Calculated properties

an antiparallel bilayer of CdI2-type ZnCl2 on H-MoTe2 sliding from AbA BaC to AbA CbA stacking (stacking sequence read from the bottom up, capital letters denote anions, lattice-matched by strain) was studied in LDA (remark: not checked against measurements; the LDA lacks long-range dispersion), where its interlayer binding energy (in AbA BaC stacking) equals 8.61 meV/Å².

Within ωB97M-V//ωB97X-D3(BJ), dissociative electron ionisation of an isolated Co(CO)(NO)(N2) molecule into Co(NO)(N2)⁺, neutral CO and 2 outgoing electrons (remark: not checked against measurements; spin-contaminated) is found to have a thermochemical threshold energy at 0 K of 8.17 eV.

the gas-phase reaction CdH2 → Cd + H2 was studied in ωB97M(2)//PBE0-D3(BJ) (remark: not checked against measurements), where its reaction enthalpy at 298 K equals -53.6 kJ/mol.

bcc W(110) roughened by 0.5 monolayer of its own atoms on random lattice sites (arithmetic mean, n = 2 samples, simulation cell 114 Å² in area) was studied in LAK + Boltzmann transport (remark: the same calculation in r2SCAN missed its lab check), where its diffuseness 1 - p of electron scattering (share of drift momentum lost, 0 if specular) equals 0.651, its added resistivity times thickness per surface of a thick film (averaged over current directions) equals 10.63 μΩ cm nm, its added resistivity times thickness per surface of a thick film (current along [001]) equals 14.47 μΩ cm nm and its added resistivity times thickness per surface of a thick film (current along [1-10]) equals 6.76 μΩ cm nm.

gaseous SbH(NHMe)2⁺ (doublet, cation of: hydridobis(methylamido)antimony) was studied in ωB97X-D3(BJ), where its zero-point energy equals 3.109 eV.

the reaction of [Zr(OH)$_2$(H$_2$O)$_6$]²⁺ with H$_2$O$_2$ in water to give [Zr(O$_2$)(H$_2$O)$_6$]²⁺ and 2 H$_2$O (ligand, in any protonation state: peroxide) was studied in r2SCAN-D4/SMD//B3LYP-D4 with no outer waters (remark: not checked against measurements, and ωB97M-V/SMD's mean absolute error on binding constants is 8.1 log units), where its log10 of the equilibrium constant at 25 °C equals 6.7.

Within HSE06, O at the As position in zinc-blende GaAs (charge 0, spin 1/2, about C3v symmetry, nucleus: Ga with 4 As at 2.45 to 2.46 Å, 4.05 Å from the atom with the most spin, mean of 3 alike) (remark: this charge is never the stable one) is found to have a net spin on the atom (in its Voronoi cell) of 0.025 electrons, a net s spin on the atom (in its PAW sphere) of 0.008 electrons, a net p spin on the atom (in its PAW sphere) of 0.011 electrons and a net d spin on the atom (in its PAW sphere) of 0.003 electrons.

An O atom (bonded to 3 Ga at 1.85 to 1.87 Å) in amorphous-phase Ga$_2$O$_3$ (quenched, defect-free, sample ID 2) was studied in LAK on r2SCAN geometries (remark: such values missed their lab check; a learned potential made the glass), where its quadrupole coupling C_Q of ¹⁷O equals 5.32 MHz.

Within ωB97M(2)//PBE0-D3(BJ), the gas-phase reaction Si(OMe)3(OEt) → Si(OMe)3 + OEt (remark: not checked against measurements) is found to have a bond dissociation enthalpy at 298 K of 521.4 kJ/mol.

the gas-phase reaction SiH3Me + NH3 → SiH3(NH2) + CH4 was studied in r2SCAN-D4//PBE0-D3(BJ) (remark: not checked against measurements; the barrier from the reactants' complex may be much higher), where its activation enthalpy at 298 K (one step, from separated reactants) equals 191.7 kJ/mol.

Within PBEsol on rescaled r2SCAN geometries, the F–vacancy complex in cubic Mo [#229] (F neighboring 5 Mo, incl. vacancy formation, μ_F from HF with H$_2$ as product) (remark: not checked against measurements) is found to have a solution energy (without zero-point energy) of 4.00 eV and a solution energy (with zero-point energy from r2SCAN) of 3.93 eV.

Within optB88-vdW//rev-vdW-DF2, the reaction CNH2* → CNH* + H* on Ni/Si-terminated NiSi(010) (axes b < a < c) (remark: the same calculation in rev-vdW-DF2 missed its lab check) is found to have an activation barrier from the adsorbed reactant of 1.11 eV.

the P21/c monoclinic phase of Hf$_{0.5}$Zr$_{0.5}$O$_2$ with Ga dopants at 6.25% of cation sites and charge-neutralizing O vacancies at 1.56% of sites (in-plane lattice fixed to the polar phase's (001) plane at -1% biaxial strain, most stable orientation of this phase, one Hf$_{15}$Zr$_{15}$Ga$_2$O$_{63}$ special quasirandom structure) was studied in LDA (remark: not checked against measurements), where its shortest edge of the pseudocubic cell equals 4.936 Å, its middle edge of the pseudocubic cell equals 5.133 Å and its longest edge of the pseudocubic cell equals 5.259 Å.

Within HSE06 (partly with r2SCAN force constants) + T-matrix and Boltzmann transport, Fe at the Si position in 3C-SiC (q = +1, 1 unpaired spin, defect density 1e20 cm⁻³, without phonon-carrier scattering) (remark: the same calculation in r2SCAN missed its lab check on dopants that give free carriers; the defect's scattering is probably a little low; leaves out scattering by the defect's spin or reorientation; from a small supercell, whose images affect the defect strongly) is found to have a mean phonon-defect scattering rate from the force-constant change alone (2 THz) of 0.090 ns⁻¹, a mean phonon-defect scattering rate from the force-constant change alone (3 THz) of 0.48 ns⁻¹, a mean phonon-defect scattering rate from the force-constant change alone (4 THz) of 1.6 ns⁻¹, a mean phonon-defect scattering rate from the force-constant change alone (6 THz) of 8.7 ns⁻¹, a mean phonon-defect scattering rate from the force-constant change alone (8 THz) of 70 ns⁻¹ and a mean phonon-defect scattering rate from the force-constant change alone (12 THz) of 57 ns⁻¹.

Within r2SCAN+rVV10//rev-vdW-DF2, cyclo[CH(O)CH$_2$CH$_2$CHCHCH$_2$CH$_2$CH]* → cyclo[C(O)CH$_2$CH$_2$CHCHCH$_2$CH$_2$CH]* + H* on Cu(111) (remark: not checked against measurements) is found to have a reaction energy (each species adsorbed separately) of -0.40 eV.

Al on Ga's site next to interstitial O in InGaZnO4 [P2/m] (Ga and Zn ordered in rows, charge 0, Cs symmetry, local vibrational mode: the 2nd highest of 2, shared by the defect's O and Al) was studied in HSE06 at r2SCAN's lattice (remark: its lab check passed, but had no case like this; may lie within the host's longitudinal optical band), where its harmonic wavenumber equals 705 cm-1.

Within r2SCAN-D4//ωB97X-D3(BJ), the gas-phase EI fragmentation pathway C$_2$F$_5$Br + e⁻ → C$_2$F$_5$ + Br⁺ + 2e⁻ (parent molecule: bromopentafluoroethane) is found to have a thermochemical threshold energy at 0 K of 14.65 eV.

RhH(CO)$_3$ + SiH$_2$Cl$_2$ → RhH$_2$(SiHCl$_2$)(CO)$_3$ (gas phase, oxidative addition) was studied in PBE0-D3(BJ)//ωB97X-D3(BJ) (remark: the same calculation in ωB97M-V missed its lab check on transition metals' reaction enthalpies), where its reaction enthalpy at 298 K equals -73.7 kJ/mol.

Within r2SCAN+rVV10, Lu-substituted Al$_{0.67}$Sc$_{0.33}$N in the layered hexagonal phase, kept flat, with Lu at 8.33% cation-site occupancy (σ = 0, single SQS configuration, Al$_{28}$Sc$_{16}$Lu$_4$N$_{48}$) is found to have an effective coordination number of N of 4.5 and a mean bond length of N of 2.037 Å.

Within PBEsol ΔSCF on r2SCAN+rVV10 geometries, a surface Ru atom (bonded to H, O and 9 Ru; 1.1 Å below the adsorbate-free surface's top heavy atom) beside the adsorbed product of the step H2O → OH* + H* (H2O dissociates at a bond to H) on Ru(0001)-(2×2) with 0.25 ML of O in hcp sites (coverage = 0.99/nm2) (remark: the product may have lower forms) is found to have a core-level Ru 3d5/2 binding energy (from the Fermi level, calibrated to one measured line) of 280.04 eV and a core-level Ru 3d5/2 binding-energy shift (relative to the substrate's own line) of 0.04 eV.

The reaction O-H* + MoO2Br2 → O-MoO2Br* + HBr on native oxide of molybdenum, modeled as amorphous MoO$_3$ with 4.1 OH per nm² (1.46 nm² slab cell, gas phase at 10 Pa) was studied in transition-state theory on r2SCAN+rVV10 (remark: this method missed its lab check on sticking probabilities; an upper limit; from a constrained structure, not a true saddle; one patch of a glass that a learned potential made; with estimated vibrations), where its log10 of the net rate per site in s⁻¹, ignoring competing reactions (150 °C) equals -2.2, its log10 of the net rate per site in s⁻¹, ignoring competing reactions (250 °C) equals -2.0, its log10 of the net rate per site in s⁻¹, ignoring competing reactions (350 °C) equals -1.8 and its log10 of the net rate per site in s⁻¹, ignoring competing reactions (450 °C) equals -1.7.

Within r2SCAN+rVV10, a substrate-free ZrO$_2$ film with a thickness of 8 cation layers, cut parallel to the (011) plane of the polar Pca21 crystal (polar axis: c, adsorbed H$_2$O: 3 per face, cell area: 38 Å²) (remark: not checked against measurements) is found to have a mean cation Bader charge in cation layer 7 (counted from the polarization's positive face) of 2.68 e and a mean cation Bader charge in cation layer 8 (counted from the polarization's positive face) of 2.70 e.

Within r2SCAN+rVV10, bare anatase TiO$_2$(101) after chlorine-for-oxygen substitution (5.2 O nm⁻² replaced, Cl:O exchange ratio 2:1) (in-plane supercell area: 1.16 nm2) is found to have a number of broken back bonds in the cell of 0.0.

Within optB88-vdW//rev-vdW-DF2, the reaction Co(acac)3* → Co(CH3C(O)CHC(CH2)O)(acac)2* + H* on Al/Co-terminated CoAl(110) (acac: acetylacetonate) (remark: the same calculation in rev-vdW-DF2 missed its lab check) is found to have an activation barrier from the adsorbed reactant of 0.25 eV and an energy of the transition state relative to the gas-phase reactant of -1.96 eV.

Within optB88-vdW//rev-vdW-DF2, NiCp adsorbed on Al/Ni-terminated NiAl(110) precovered with 3.7 I per nm² (1.64 nm² cell) (remark: the same calculation in rev-vdW-DF2 missed its lab check on clean surfaces) is found to have a formation energy (against Ni(s), CH4(g) and H2(g)) of 4.76 eV.

adsorbed CH on the (111) surface of platinum (periodic surface cell of 1.29 square nanometres) was studied in RPBE//rev-vdW-DF2, where its mean formation energy per adsorbate (0.8 per nm², against CH4(g) and H2(g)) equals 0.98 eV, its mean formation energy per adsorbate (2.3 per nm², against CH4(g) and H2(g)) equals 1.04 eV, its mean formation energy per adsorbate (4.7 per nm², against CH4(g) and H2(g)) equals 1.22 eV, its mean formation energy per adsorbate (7.0 per nm², against CH4(g) and H2(g)) equals 1.47 eV and its mean formation energy per adsorbate (14.8 per nm², against CH4(g) and H2(g)) equals 2.16 eV.

the reaction RuO3(OH)* + H* → RuO3* + H2O* on Al-terminated RuAl(100) was studied in harmonic transition-state theory on rev-vdW-DF2 (remark: this method missed its lab check on barriers; a much lower path may exist; probably too high; only an estimate, as no saddle converged), where its log10 of the forward rate constant in s⁻¹ (200 °C, per site at unit coverages) equals -8.5, its log10 of the forward rate constant in s⁻¹ (300 °C, per site at unit coverages) equals -4.5, its log10 of the forward rate constant in s⁻¹ (400 °C, per site at unit coverages) equals -1.6 and its log10 of the backward rate constant in s⁻¹ (300 °C, per site at unit coverages) equals 4.1.

Within r2SCAN, an In atom (bonded to 6 O; 2.80 Å from the defect) at interstitial H (charge +1; as a hydroxyl; nearest metals In at 2.4 Å, In at 2.5 Å, In at 2.6 Å, In at 2.8 Å and In at 3.3 Å) in amorphous InZnO_x (In/Zn = 5/1) (remark: not checked against measurements; a learned potential made the glass; without the cell's charged background, about 0.2 eV higher per unit of positive charge; with the core hole its sign may differ) is found to have an initial-state In 1s binding-energy shift (relative to its element's mean in the defect-free film) of 0.13 eV and an initial-state In 1s binding-energy shift (relative to the same atom without the defect) of 0.01 eV.

Within transition-state theory with Eckart tunneling on PW6B95-D3(BJ)//ωB97X-D3(BJ), Ga(C$_2$H$_5$)$_3$ + HCl → Ga(C$_2$H$_5$)$_2$Cl + C$_2$H$_6$ (gas-phase protonolysis) (remark: the same calculation in ωB97M-V missed its lab check on rates) is found to have a log10 of the rate constant in cm³ molecule⁻¹ s⁻¹ (100 °C, high-pressure limit) of -14.7, a log10 of the rate constant in cm³ molecule⁻¹ s⁻¹ (200 °C, high-pressure limit) of -14.4, a log10 of the rate constant in cm³ molecule⁻¹ s⁻¹ (300 °C, high-pressure limit) of -14.1 and a log10 of the rate constant in cm³ molecule⁻¹ s⁻¹ (400 °C, high-pressure limit) of -13.9.

missing O atom near the interface of amorphous Al$_2$O$_3$ with amorphous InGaZn$_4$O$_7$ (site in the amorphous Al$_2$O$_3$ film, 2.1 Å off interface 2, CN = 3 (Al)) was studied in r2SCAN (remark: one site in one model; a nearby site is lower; a lower state of another sort isn't counted; not converged with the cell's size; a lower structure may be missing; the same calculation in HSE06 missed its lab check), where its effective correlation energy U (charge +1) equals -1.29 eV.

Within harmonic transition-state theory on r2SCAN+rVV10//rev-vdW-DF2, the reaction Zr(N(CH3)2)2* → Zr(N(CH3)2)* + N(CH3)2* on Si-terminated ZrSi2(021) (axes c < a < b) (remark: the same calculation in rev-vdW-DF2 missed its lab check on barriers) is found to have a log10 of the forward rate constant in s⁻¹ (200 °C) of 2.6, a log10 of the forward rate constant in s⁻¹ (300 °C) of 4.5, a log10 of the forward rate constant in s⁻¹ (400 °C) of 5.8 and a log10 of the backward rate constant in s⁻¹ (300 °C, per site at unit coverages) of 0.6.

Within HSE06, the vacancy-vacancy pair ($\mathrm{V_{Al}}$–$\mathrm{V_{N}}$) in wurtzite AlN (charge +3, spin 3/2, about Cs symmetry, nucleus: Al with 4 N at 1.89 to 1.90 Å, 2.84 Å from the atom with the most spin) (remark: a state with opposed spins is lower; the ground state is unsure) is found to have a quadrupole coupling eQVzz/h of ²⁷Al of 1.00 MHz, a field-gradient asymmetry η of 0.78, a net spin on the atom (in its Voronoi cell) of -0.003 electrons, a net s spin on the atom (in its PAW sphere) of 0.001 electrons, a net p spin on the atom (in its PAW sphere) of -0.002 electrons and a net d spin on the atom (in its PAW sphere) of -0.001 electrons.